First-principles data

cubic MgCu2 (space group Fd-3m), at p = 15 GPa
functional: PBEsol
unit cell dimension a: 6.689 angstrom
ρ_calc: 6.719 g cm⁻³
nearest-neighbor distance averaged over all atoms: 2.501 angstrom
shortest Cu nearest-neighbour distance: 2.365 angstrom
distance from copper to the furthest atom in its first coordination sphere: 2.365 angstrom
change in cell volume: -10.52 %
experiment: MgCu2 (C15 (MgCu2 type), Fd-3m) at ambient pressure: a = 7.03 Å; MgCu2 (Fd-3m) at ambient pressure: density = 5.7924 g/cm³ (single crystal, 200 K)

monoclinic Mn5Ir7B3 (space group P2/m)
functional: PBE
unit cell dimension a: 11.22 angstrom
b lattice parameter: 2.856 angstrom
lattice parameter c: 11.85 angstrom
lattice angle β of the conventional cell: 90.10 degrees